Simulation summary

We ran DFT-PBE on RbNa3Mg4F12 (Im-3m) (remark: doubtful: the cell and its end members may not have kept one structure) and found that its ΔH_mix relative to RbMgF3 (Pm-3m) and NaMgF3 (Pm-3m) is 4.816 meV atom⁻¹.